compound  space group  method  remark  result
tetragonal HfO$_2$(100) covered by Ar(110), lattice match 3  -  r2SCAN+rVV10  -  W$_{sep}$ 0.187 J/m^2; shortest interatomic distance across the interface 3.00 angstrom; potential step due to the interface dipole -0.924 eV
Pm-3m NiAl(110) on I-42d AgAlS2(103), fit 2  -  r2SCAN+rVV10 with HSE06 band edges  this method failed a lab check: a barrier's change between two metals on one substrate  n-SBH 1.53 eV; p-SBH 1.66 eV
cubic perovskite BaNbO$_3$  -  GGA-PBEsol  -  net spin moment 0.00 μB per atom
PtSSe on MoS2  -  r2SCAN+rVV10 with HSE06 band edges  -  ΔE$_c$ (top layer relative to the bottom layer) 0.247 eV
TcCoGa(103)  I4mm, No. 107  r²SCAN  -  surface energy per unit area 1.82 J/m^2
BaAgSb(0001)/KDyS$_2$(0001), lattice match 2  -  r2SCAN+rVV10 with HSE06 band edges  4f levels left out  ΔE$_v$ (film relative to the substrate) 2.87 eV; ΔE$_c$ (film relative to the substrate) 0.0670 eV
SiO$_2$(110) [I$\bar{4}$2d] covered by W$_5$Si$_3$(110), lattice match 2  -  r2SCAN+rVV10  -  shortest interatomic distance across the interface 1.90 angstrom
RuAl$_2$(101) covered by CaNb$_2$O$_6$(110)  -  r2SCAN+rVV10  -  W$_{sep}$ 1.47 J/m^2; shortest interatomic distance across the interface 1.83 angstrom; potential step due to the interface dipole -0.874 eV
Sr$_3$V$_2$O$_8$(01$\bar{1}$2)/CuInS$_2$(110)  -  r2SCAN+rVV10 with HSE06 band edges  -  ΔE$_v$ (film relative to the substrate) -2.93 eV; ΔE$_c$ (film relative to the substrate) 1.11 eV
Pa-3 PtP2(110) on I-42d CuGaS2(101)  -  r2SCAN+rVV10 with HSE06 band edges  -  ΔE$_v$ (film relative to the substrate) 0.182 eV; ΔE$_c$ (film relative to the substrate) -0.244 eV
Si/Si0.875Ge0.09375Sn0.03125 on Si(001)  -  HSE06 + spin-orbit coupling  -  ΔE$_c$ (second layer relative to the first layer) 0.0128 eV; ΔE$_v$ (first layer relative to the second layer) -0.232 eV; calculated E$_g$(first layer) 1.12 eV; calculated E$_g$(second layer) 0.903 eV
Pnma BaCu2S2(001) on P21 Te2O5(10-1), fit 2  -  r2SCAN+rVV10 with HSE06 band edges  -  ΔE$_v$ (film relative to the substrate) 2.72 eV; ΔE$_c$ (film relative to the substrate) 1.41 eV
Mn$_5$Co$_6$Ga(001)  Cmmm, No. 65  r²SCAN  -  surface energy per unit area 2.14 J/m^2
interface of SrHf$_x$Ti$_{1-x}$O$_3$ (x = 0.5) with LaScO$_3$, (001) orientation, at the in-plane lattice constant of BaSn$_{0.5}$Ge$_{0.5}$O$_3$  -  a dielectric-dependent hybrid + spin-orbit coupling  this method failed a lab check: barrier for electrons  ΔE$_c$ (second layer relative to the first layer) 1.64 eV
SrF$_2$(110) covered by InN(11$\bar{2}$0), lattice match 3  -  r2SCAN+rVV10  -  W$_{sep}$ 0.656 J/m^2; shortest interatomic distance across the interface 2.14 angstrom; potential step due to the interface dipole 1.57 eV
Fe7GaAl4  Cm  r²SCAN  the magnetic order is undecided  largest site-resolved magnetic moment 2.80 Bohr magnetons; magnetization 0.00 T; magnitude of the spin polarisation P at the Fermi energy 0.00 %; energetic preference for ferromagnetism over the lowest-lying alternative ordering -2 meV per magnetic atom